Computed values

At the r²SCAN level, dysprosium aluminum garnet (Dy3Al5O12) shows a bulk modulus of 192 GPa.

According to r²SCAN, Pt3AuHgIn in C2/m has a bulk modulus of 163 GPa.

According to r2SCAN+rVV10, NbPdTe5 in Pnma has a bulk modulus of 36 GPa.

At the r²SCAN level, BaThSc2PtGeN in P4/nmm shows a bulk modulus of 62 GPa.